First-principles data

| formula | space group | method | result |
|---|---|---|---|
| monoclinic MnSb2O6Te | C2/c | DFT-HSE06 | sizes of the largest moments within atomic spheres (Mn) 4.13 μB |
| rhombohedral Sc3Mg3Zn2 | R3m | DFT-r2SCAN | volume 20.2 Å³/atom |
| monoclinic AgZrTeO6 | C2/c | DFT-r2SCAN | magnetic moment 0.00 μB/atom |
| monoclinic C4H12CoO9 | Cc | DFT-HSE06 | theoretical band gap 4.06 eV |